Relaxed structures from a DFT study of the reaction H2* → 2 H* on Si-terminated PtSi(011) (axes b < a < c) precovered with 11.4 F per nm²

They can include metastable forms and reference structures, such as a clean host or a free molecule. Learned potentials proposed many of the starting structures, and made any amorphous part.

A slab (F18Pt48Si48), relaxed in rev-vdW-DF2 with the first 48 atoms held:
114
Lattice="13.2958 0 0 -5.9615 11.8844 0 0 0 25" pbc="T T F"
Si 6.135 1.099 6
Si 12.101 1.52 6
Si 1.321 4.07 6
Si 7.286 4.491 6
Si -3.494 7.041 6
Si 2.472 7.462 6
Si 4.988 10.012 6
Si -2.342 10.433 6
Pt 3.877 0.831 6.859
Pt 8.06 2.352 6.859
Pt -0.938 3.802 6.859
Pt 3.245 5.323 6.859
Pt 7.544 6.773 6.859
Pt -1.569 8.294 6.859
Pt 2.729 9.744 6.859
Pt 6.912 11.265 6.859
Pt 10.164 0.376 7.21
Pt 1.167 1.826 7.21
Pt 5.35 3.347 7.21
Pt 9.648 4.797 7.21
Pt 0.535 6.318 7.21
Pt 4.834 7.768 7.21
Pt -4.279 9.289 7.21
Pt 0.019 10.739 7.21
Si 7.906 0.108 8.069
Si 10.422 2.658 8.069
Si 3.091 3.079 8.069
Si 5.607 5.629 8.069
Si -1.723 6.051 8.069
Si 0.793 8.601 8.069
Si 6.758 9.022 8.069
Si -4.021 11.572 8.069
Si 4.608 0.151 9.099
Si 7.124 2.701 9.099
Si -0.206 3.122 9.099
Si 2.31 5.672 9.099
Si 8.275 6.093 9.099
Si -2.505 8.643 9.099
Si 3.461 9.065 9.099
Si 5.977 11.615 9.099
Pt 0.567 0.984 9.958
Pt 4.866 2.433 9.958
Pt 9.049 3.955 9.958
Pt 0.051 5.405 9.958
Pt 4.234 6.926 9.958
Pt 8.533 8.376 9.958
Pt -0.58 9.897 9.958
Pt 3.719 11.347 9.958
Pt 6.95 0.459 10.197
Pt 11.194 1.958 10.189
Pt 2.091 3.404 10.17
Pt -2.681 6.346 10.211
Pt 5.795 9.394 10.191
Pt 6.351 5 10.255
Pt 1.585 7.918 10.417
Pt -3.284 10.91 10.402
Si 4.023 4.617 11.022
Si 8.965 1.598 11.053
Si -1.811 4.21 11.093
Si -0.707 7.595 11.053
Si 7.675 10.722 11.092
Si 2.833 1.33 11.207
Si 6.487 7.284 11.154
Si 1.72 10.254 11.216
Si 7.916 4.128 12.184
Si 9.081 7.393 12.158
Si 3.18 7.138 12.331
Si -1.682 10.063 12.293
Si 5.262 1.595 12.386
Si 4.171 10.592 12.365
Pt 1.129 2.194 12.722
Pt 5.599 3.895 12.797
Pt 5.09 8.393 12.801
Pt 0.232 11.303 12.785
Pt 9.927 5.216 12.881
Pt 10.5 0.979 13.018
Pt 7.748 1.886 12.998
Pt 0.725 6.605 12.991
Pt -1.978 7.789 12.982
Pt -4.2 9.67 12.975
Pt 3.08 4.941 13.106
Pt 6.536 10.876 13.068
Pt 7.157 6.334 13.234
Pt -1.31 3.399 13.287
Pt 3.384 0.33 13.374
Pt 2.307 9.309 13.386
Si 0.921 4.263 13.831
Si -0.552 1.141 13.99
Si 9.637 3.01 14.007
Si -1.305 5.739 14.074
Si 7.787 8.255 14.482
Si 5.833 5.128 14.82
Si 1.19 7.888 14.918
Si -3.463 10.708 14.985
F 8.11 0.128 15.352
Si 3.985 1.439 15.361
F 3.546 2.976 15.444
F 1.021 4.202 15.438
F 6.655 8.969 15.378
Si 2.713 10.511 15.366
F -0.449 1.174 15.588
F 5.569 1.436 15.573
F 9.406 3.167 15.579
F 4.602 5.839 15.553
F 8.824 7.751 15.607
F -1.347 5.756 15.672
F -0.112 8.396 15.68
F 4.273 10.639 15.672
F -2.411 9.856 15.818
F 6.561 4.316 15.983
F 2.019 7.049 15.985
F -4.655 11.014 15.99
F 3.394 0.786 16.696
F 2.077 9.864 16.68
